Within HSE06, the vacancy–Si complex (VC–SiC) in cubic diamond (carbon) (global-minimum configuration found for each charge state) is found to have a change in defect formation energy at -1.5% volumetric strain under hydrostatic deformation, charge state 0 of 137 meV, a change in defect formation energy at +1.5% volumetric strain under hydrostatic deformation, charge state 0 of -144 meV, a formation energy relative to the unstrained crystal at -2% biaxial strain in the (001) plane, most stable orientation, defect charge 0 of 282 meV, a formation energy relative to the unstrained crystal at +2% biaxial strain in the (001) plane, most stable orientation, defect charge 0 of -384 meV, an E_form(ε = -1%) − E_form(ε = 0), uniaxial σ ∥ [110], q = 0, lowest-energy orientation of -66 meV and an E_form(ε = +1%) − E_form(ε = 0), uniaxial σ ∥ [110], q = 0, lowest-energy orientation of -227 meV.
Within HSE06, Al on the C site (AlC) in 4H-carborundum (global-minimum configuration found for each charge state) (remark: the same atoms are lower as another defect; the spin is unsure; not checked against measurements) is found to have a change in charged-state formation energy at E_F = VBM, q = +1, hydrostatic ΔV/V = -1.5% of 368 meV, a change in charged-state formation energy at E_F = VBM, q = +1, hydrostatic ΔV/V = +1.5% of -361 meV, an E_form(ε_biax = -2%) − E_form(ε_biax = 0), (001) plane, q = +1, E_F = E_V of 722 meV, an E_form(ε_biax = +2%) − E_form(ε_biax = 0), (001) plane, q = +1, E_F = E_V of -601 meV, an E_form(ε = -1%) − E_form(ε = 0), uniaxial σ ∥ [100], q = +1, E_F = E_V, lowest-energy orientation of 194 meV and an E_form(ε = +1%) − E_form(ε = 0), uniaxial σ ∥ [100], q = +1, E_F = E_V, lowest-energy orientation of -103 meV.
La on Hf's site next to interstitial H in HfZrO4 (Pc) (an ordered alloy, in its lowest form at each charge) was studied in HSE06 (remark: not checked against measurements), where its change in charged-state formation energy at E_F = VBM, q = -2, hydrostatic ΔV/V = -1.5% equals 337 meV, its change in charged-state formation energy at E_F = VBM, q = -2, hydrostatic ΔV/V = +1.5% equals -314 meV, its E_form(ε_biax = -2%) − E_form(ε_biax = 0), (001) plane, q = -2, E_F = E_V equals 406 meV, its E_form(ε_biax = +2%) − E_form(ε_biax = 0), (001) plane, q = -2, E_F = E_V equals -383 meV, its change in defect formation energy at -1% strain under uniaxial stress along [100], charge state -2, Fermi level at the VBM equals 30 meV and its change in defect formation energy at +1% strain under uniaxial stress along [100], charge state -2, Fermi level at the VBM equals -32 meV.
The vacancy–Hf complex (VAl–HfAl) in wurtzite aluminium nitride (global-minimum configuration found for each charge state) was studied in HSE06 (remark: not checked against measurements), where its change in defect formation energy at -1.5% volumetric strain under hydrostatic deformation, charge state 0 equals 190 meV, its change in defect formation energy at +1.5% volumetric strain under hydrostatic deformation, charge state 0 equals -199 meV, its formation energy at -2% (001) biaxial strain relative to the unstrained crystal, q = 0 equals 631 meV, its formation energy at +2% (001) biaxial strain relative to the unstrained crystal, q = 0 equals -752 meV, its E_form(ε = -1%) − E_form(ε = 0), uniaxial σ ∥ [100], q = 0, lowest-energy orientation equals 116 meV and its E_form(ε = +1%) − E_form(ε = 0), uniaxial σ ∥ [100], q = 0, lowest-energy orientation equals -138 meV.
S on Si's site in diamond cubic Si (Fd-3m) (in its lowest form at each charge) was studied in HSE06, where its change in charged-state formation energy at E_F = VBM, q = +2, hydrostatic ΔV/V = -1.5% equals 0 meV, its change in charged-state formation energy at E_F = VBM, q = +2, hydrostatic ΔV/V = +1.5% equals -2 meV, its E_form(ε_biax = -2%) − E_form(ε_biax = 0), (001) plane, q = +2, E_F = E_V equals 177 meV, its E_form(ε_biax = +2%) − E_form(ε_biax = 0), (001) plane, q = +2, E_F = E_V equals 321 meV, its change in defect formation energy at -1% strain under uniaxial stress along [110], charge state +2, Fermi level at the VBM equals 146 meV and its change in defect formation energy at +1% strain under uniaxial stress along [110], charge state +2, Fermi level at the VBM equals 77 meV.
Within HSE06, the vacancy–N complex (VO–NO) in hexagonal lanthanum sesquioxide (global-minimum configuration found for each charge state) (remark: not checked against measurements) is found to have a change in charged-state formation energy at E_F = VBM, q = -1, hydrostatic ΔV/V = -1.5% of 111 meV, a change in charged-state formation energy at E_F = VBM, q = -1, hydrostatic ΔV/V = +1.5% of -119 meV, an E_form(ε_biax = -2%) − E_form(ε_biax = 0), (001) plane, q = -1, E_F = E_V of 199 meV, an E_form(ε_biax = +2%) − E_form(ε_biax = 0), (001) plane, q = -1, E_F = E_V of -323 meV, an E_form(ε = -1%) − E_form(ε = 0), uniaxial σ ∥ [100], q = -1, E_F = E_V, lowest-energy orientation of -12 meV and an E_form(ε = +1%) − E_form(ε = 0), uniaxial σ ∥ [100], q = -1, E_F = E_V, lowest-energy orientation of -35 meV.
The vacancy–P complex (VSi–PGe) in zinc-blende Si₀.₅Ge₀.₅ (ordered alloy, lowest-energy configuration for each charge state) was studied in HSE06 (remark: the spin is unsure; not checked against measurements), where its change in charged-state formation energy at E_F = VBM, q = -1, hydrostatic ΔV/V = -1.5% equals -154 meV, its change in charged-state formation energy at E_F = VBM, q = -1, hydrostatic ΔV/V = +1.5% equals 131 meV, its strain-induced change in formation energy of the defect in charge state -1 with the Fermi level at the valence band maximum, most favourable orientation, (001) biaxial strain of -2% equals -438 meV, its strain-induced change in formation energy of the defect in charge state -1 with the Fermi level at the valence band maximum, most favourable orientation, (001) biaxial strain of +2% equals -8 meV, its E_form(ε = -1%) − E_form(ε = 0), uniaxial σ ∥ [110], q = -1, E_F = E_V, lowest-energy orientation equals -182 meV and its E_form(ε = +1%) − E_form(ε = 0), uniaxial σ ∥ [110], q = -1, E_F = E_V, lowest-energy orientation equals -31 meV.
Os on the Zr site (OsZr) in monoclinic zirconium(IV) oxide (global-minimum configuration found for each charge state) was studied in HSE06 (remark: the supercell may bias an open shell's anisotropy; not checked against measurements), where its change in charged-state formation energy at E_F = VBM, q = +1, hydrostatic ΔV/V = -1.5% equals -34 meV, its change in charged-state formation energy at E_F = VBM, q = +1, hydrostatic ΔV/V = +1.5% equals 19 meV, its E_form(ε_biax = -2%) − E_form(ε_biax = 0), (001) plane, q = +1, E_F = E_V equals -372 meV, its E_form(ε_biax = +2%) − E_form(ε_biax = 0), (001) plane, q = +1, E_F = E_V equals 244 meV, its change in defect formation energy at -1% strain under uniaxial stress along [100], charge state +1, Fermi level at the VBM equals -41 meV and its change in defect formation energy at +1% strain under uniaxial stress along [100], charge state +1, Fermi level at the VBM equals 40 meV.
F on O's site next to a vacancy of O in α-Al2O3 (R-3c) (in its lowest form at each charge) was studied in HSE06 (remark: the supercell may bias an open shell's anisotropy; not checked against measurements), where its change in defect formation energy at -1.5% volumetric strain under hydrostatic deformation, charge state 0 equals 94 meV, its change in defect formation energy at +1.5% volumetric strain under hydrostatic deformation, charge state 0 equals -103 meV, its formation energy at -2% (001) biaxial strain relative to the unstrained crystal, q = 0 equals -49 meV, its formation energy at +2% (001) biaxial strain relative to the unstrained crystal, q = 0 equals -75 meV, its E_form(ε = -1%) − E_form(ε = 0), uniaxial σ ∥ [100], q = 0, lowest-energy orientation equals -48 meV and its E_form(ε = +1%) − E_form(ε = 0), uniaxial σ ∥ [100], q = 0, lowest-energy orientation equals -33 meV.
Within HSE06, a Ta interstitial defect (Taᵢ) in beta-trisilicon tetranitride (global-minimum configuration found for each charge state) (remark: the supercell may bias an open shell's anisotropy; not checked against measurements) is found to have a change in charged-state formation energy at E_F = VBM, q = +2, hydrostatic ΔV/V = -1.5% of 92 meV, a change in charged-state formation energy at E_F = VBM, q = +2, hydrostatic ΔV/V = +1.5% of -88 meV, an E_form(ε_biax = -2%) − E_form(ε_biax = 0), (001) plane, q = +2, E_F = E_V of 270 meV, an E_form(ε_biax = +2%) − E_form(ε_biax = 0), (001) plane, q = +2, E_F = E_V of -197 meV, an E_form(ε = -1%) − E_form(ε = 0), uniaxial σ ∥ [100], q = +2, E_F = E_V, lowest-energy orientation of 49 meV and an E_form(ε = +1%) − E_form(ε = 0), uniaxial σ ∥ [100], q = +2, E_F = E_V, lowest-energy orientation of -20 meV.
A substitutional Ta dopant (TaW) in wolfram (W) (Im-3m, no. 229) was studied in PBEsol (remark: this method missed its lab check), where its change in defect formation energy at -1.5% volumetric strain under hydrostatic deformation equals 47 meV, its change in defect formation energy at +1.5% volumetric strain under hydrostatic deformation equals -47 meV, its E_f(ε) − E_f(0) for biaxial strain ε = -2% in the (110) plane equals 72 meV, its E_f(ε) − E_f(0) for biaxial strain ε = +2% in the (110) plane equals -75 meV, its formation energy change ΔE_form (uniaxial stress ∥ [100], -1% strain) equals 15 meV and its formation energy change ΔE_form (uniaxial stress ∥ [100], +1% strain) equals -13 meV.
A substitutional N dopant (NGe) in diamond-cubic germanium (Fd-3m, no. 227) (global-minimum configuration found for each charge state) was studied in HSE06, where its change in charged-state formation energy at E_F = VBM, q = +1, hydrostatic ΔV/V = -1.5% equals -176 meV, its change in charged-state formation energy at E_F = VBM, q = +1, hydrostatic ΔV/V = +1.5% equals 167 meV, its strain-induced change in formation energy of the defect in charge state +1 with the Fermi level at the valence band maximum, most favourable orientation, (001) biaxial strain of -2% equals -225 meV, its strain-induced change in formation energy of the defect in charge state +1 with the Fermi level at the valence band maximum, most favourable orientation, (001) biaxial strain of +2% equals 449 meV, its E_form(ε = -1%) − E_form(ε = 0), uniaxial σ ∥ [110], q = +1, E_F = E_V, lowest-energy orientation equals -8 meV and its E_form(ε = +1%) − E_form(ε = 0), uniaxial σ ∥ [110], q = +1, E_F = E_V, lowest-energy orientation equals 113 meV.
The N–N complex (Nᵢ–Nᵢ) in baddeleyite-type hafnium(IV) oxide (global-minimum configuration found for each charge state) was studied in HSE06 (remark: not checked against measurements), where its change in charged-state formation energy at E_F = VBM, q = +4, hydrostatic ΔV/V = -1.5% equals 223 meV, its change in charged-state formation energy at E_F = VBM, q = +4, hydrostatic ΔV/V = +1.5% equals -287 meV, its E_form(ε_biax = -2%) − E_form(ε_biax = 0), (001) plane, q = +4, E_F = E_V equals 353 meV, its E_form(ε_biax = +2%) − E_form(ε_biax = 0), (001) plane, q = +4, E_F = E_V equals -550 meV, its change in defect formation energy at -1% strain under uniaxial stress along [100], charge state +4, Fermi level at the VBM equals 53 meV and its change in defect formation energy at +1% strain under uniaxial stress along [100], charge state +4, Fermi level at the VBM equals -68 meV.
Within PBEsol, Mg on the Ru site (MgRu) in B2 ruthenium monoaluminide (remark: not checked against measurements) is found to have a change in defect formation energy at -1.5% volumetric strain under hydrostatic deformation of 117 meV, a change in defect formation energy at +1.5% volumetric strain under hydrostatic deformation of -120 meV, an E_f(ε) − E_f(0) for biaxial strain ε = -2% in the (001) plane of 149 meV, an E_f(ε) − E_f(0) for biaxial strain ε = +2% in the (001) plane of -174 meV, a formation energy change ΔE_form (uniaxial stress ∥ [100], -1% strain) of 27 meV and a formation energy change ΔE_form (uniaxial stress ∥ [100], +1% strain) of -30 meV.
Within HSE06, Mn on Zn's site in wurtzite ZnO (P63mc) (in its lowest form at each charge) (remark: not checked against measurements) is found to have a change in charged-state formation energy at E_F = VBM, q = +1, hydrostatic ΔV/V = -1.5% of 28 meV, a change in charged-state formation energy at E_F = VBM, q = +1, hydrostatic ΔV/V = +1.5% of -29 meV, an E_form(ε_biax = -2%) − E_form(ε_biax = 0), (001) plane, q = +1, E_F = E_V of 64 meV, an E_form(ε_biax = +2%) − E_form(ε_biax = 0), (001) plane, q = +1, E_F = E_V of -158 meV, an E_form(ε = -1%) − E_form(ε = 0), uniaxial σ ∥ [100], q = +1, E_F = E_V, lowest-energy orientation of 17 meV and an E_form(ε = +1%) − E_form(ε = 0), uniaxial σ ∥ [100], q = +1, E_F = E_V, lowest-energy orientation of -24 meV.
Cr on the Ga site (CrGa) in indium gallium zinc oxide (InGaZnO₄) (P2/m, no. 10) (ordered cation sublattice, most stable configuration taken separately for each charge state) was studied in HSE06 (remark: the supercell may bias an open shell's anisotropy; not checked against measurements), where its change in charged-state formation energy at E_F = VBM, q = +1, hydrostatic ΔV/V = -1.5% equals 12 meV, its change in charged-state formation energy at E_F = VBM, q = +1, hydrostatic ΔV/V = +1.5% equals -11 meV, its E_form(ε_biax = -2%) − E_form(ε_biax = 0), (001) plane, q = +1, E_F = E_V equals -120 meV, its E_form(ε_biax = +2%) − E_form(ε_biax = 0), (001) plane, q = +1, E_F = E_V equals 107 meV, its change in defect formation energy at -1% strain under uniaxial stress along [100], charge state +1, Fermi level at the VBM equals -10 meV and its change in defect formation energy at +1% strain under uniaxial stress along [100], charge state +1, Fermi level at the VBM equals 8 meV.
An Y vacancy defect (VY) in cubic yttrium sesquioxide (Ia-3, no. 206) (global-minimum configuration found for each charge state) was studied in HSE06 (remark: the supercell may bias an open shell's anisotropy; not checked against measurements), where its change in defect formation energy at -1.5% volumetric strain under hydrostatic deformation, charge state 0 equals 62 meV, its change in defect formation energy at +1.5% volumetric strain under hydrostatic deformation, charge state 0 equals -80 meV, its formation energy relative to the unstrained crystal at -2% biaxial strain in the (001) plane, most stable orientation, defect charge 0 equals -74 meV, its formation energy relative to the unstrained crystal at +2% biaxial strain in the (001) plane, most stable orientation, defect charge 0 equals -265 meV, its E_form(ε = -1%) − E_form(ε = 0), uniaxial σ ∥ [110], q = 0, lowest-energy orientation equals -87 meV and its E_form(ε = +1%) − E_form(ε = 0), uniaxial σ ∥ [110], q = 0, lowest-energy orientation equals -78 meV.
W on the Ga site (WGa) in zinc-blende gallium monophosphide (global-minimum configuration found for each charge state) was studied in HSE06 (remark: not checked against measurements), where its change in charged-state formation energy at E_F = VBM, q = -1, hydrostatic ΔV/V = -1.5% equals 10 meV, its change in charged-state formation energy at E_F = VBM, q = -1, hydrostatic ΔV/V = +1.5% equals -10 meV, its strain-induced change in formation energy of the defect in charge state -1 with the Fermi level at the valence band maximum, most favourable orientation, (001) biaxial strain of -2% equals -73 meV, its strain-induced change in formation energy of the defect in charge state -1 with the Fermi level at the valence band maximum, most favourable orientation, (001) biaxial strain of +2% equals -158 meV, its E_form(ε = -1%) − E_form(ε = 0), uniaxial σ ∥ [110], q = -1, E_F = E_V, lowest-energy orientation equals -58 meV and its E_form(ε = +1%) − E_form(ε = 0), uniaxial σ ∥ [110], q = -1, E_F = E_V, lowest-energy orientation equals -39 meV.
Within PBEsol, Ta on Sc's site in L12 Al3Sc (Pm-3m) (remark: not checked against measurements) is found to have a change in defect formation energy at -1.5% volumetric strain under hydrostatic deformation of -58 meV, a change in defect formation energy at +1.5% volumetric strain under hydrostatic deformation of 58 meV, an E_f(ε) − E_f(0) for biaxial strain ε = -2% in the (001) plane of -134 meV, an E_f(ε) − E_f(0) for biaxial strain ε = +2% in the (001) plane of 108 meV, a formation energy change ΔE_form (uniaxial stress ∥ [100], -1% strain) of -27 meV and a formation energy change ΔE_form (uniaxial stress ∥ [100], +1% strain) of 22 meV.
Within PBEsol, a substitutional Sc dopant (ScTa) in alpha-elemental tantalum (remark: this method missed its lab check) is found to have a change in defect formation energy at -1.5% volumetric strain under hydrostatic deformation of 58 meV, a change in defect formation energy at +1.5% volumetric strain under hydrostatic deformation of -62 meV, an E_f(ε) − E_f(0) for biaxial strain ε = -2% in the (110) plane of 57 meV, an E_f(ε) − E_f(0) for biaxial strain ε = +2% in the (110) plane of -93 meV, a formation energy change ΔE_form (uniaxial stress ∥ [100], -1% strain) of 9 meV and a formation energy change ΔE_form (uniaxial stress ∥ [100], +1% strain) of -12 meV.
Within HSE06, C on O's site in MgO (Fm-3m) (in its lowest form at each charge) (remark: not checked against measurements) is found to have a change in charged-state formation energy at E_F = VBM, q = -2, hydrostatic ΔV/V = -1.5% of 250 meV, a change in charged-state formation energy at E_F = VBM, q = -2, hydrostatic ΔV/V = +1.5% of -247 meV, a strain-induced change in formation energy of the defect in charge state -2 with the Fermi level at the valence band maximum, most favourable orientation, (001) biaxial strain of -2% of 335 meV, a strain-induced change in formation energy of the defect in charge state -2 with the Fermi level at the valence band maximum, most favourable orientation, (001) biaxial strain of +2% of -517 meV, an E_form(ε = -1%) − E_form(ε = 0), uniaxial σ ∥ [110], q = -2, E_F = E_V, lowest-energy orientation of 41 meV and an E_form(ε = +1%) − E_form(ε = 0), uniaxial σ ∥ [110], q = -2, E_F = E_V, lowest-energy orientation of -199 meV.
Within HSE06, P on the N site (PN) in wurtzite gallium mononitride (global-minimum configuration found for each charge state) (remark: not checked against measurements) is found to have a change in defect formation energy at -1.5% volumetric strain under hydrostatic deformation, charge state 0 of 274 meV, a change in defect formation energy at +1.5% volumetric strain under hydrostatic deformation, charge state 0 of -266 meV, a formation energy at -2% (001) biaxial strain relative to the unstrained crystal, q = 0 of 540 meV, a formation energy at +2% (001) biaxial strain relative to the unstrained crystal, q = 0 of -513 meV, an E_form(ε = -1%) − E_form(ε = 0), uniaxial σ ∥ [100], q = 0, lowest-energy orientation of 89 meV and an E_form(ε = +1%) − E_form(ε = 0), uniaxial σ ∥ [100], q = 0, lowest-energy orientation of -90 meV.
Within PBEsol, a substitutional Zn dopant (ZnCu) in fcc copper (remark: this method missed its lab check) is found to have a change in defect formation energy at -1.5% volumetric strain under hydrostatic deformation of 29 meV, a change in defect formation energy at +1.5% volumetric strain under hydrostatic deformation of -28 meV, an E_f(ε) − E_f(0) for biaxial strain ε = -2% in the (111) plane of 44 meV, an E_f(ε) − E_f(0) for biaxial strain ε = +2% in the (111) plane of -55 meV, a formation energy change ΔE_form (uniaxial stress ∥ [100], -1% strain) of 2 meV and a formation energy change ΔE_form (uniaxial stress ∥ [100], +1% strain) of -5 meV.
Cu on Si's site in Si2N2O (Cmc21) (in its lowest form at each charge) was studied in HSE06 (remark: the supercell may bias an open shell's anisotropy; not checked against measurements), where its change in charged-state formation energy at E_F = VBM, q = -2, hydrostatic ΔV/V = -1.5% equals 180 meV, its change in charged-state formation energy at E_F = VBM, q = -2, hydrostatic ΔV/V = +1.5% equals -180 meV, its E_form(ε_biax = -2%) − E_form(ε_biax = 0), (001) plane, q = -2, E_F = E_V equals 451 meV, its E_form(ε_biax = +2%) − E_form(ε_biax = 0), (001) plane, q = -2, E_F = E_V equals -482 meV, its change in defect formation energy at -1% strain under uniaxial stress along [100], charge state -2, Fermi level at the VBM equals 104 meV and its change in defect formation energy at +1% strain under uniaxial stress along [100], charge state -2, Fermi level at the VBM equals -121 meV.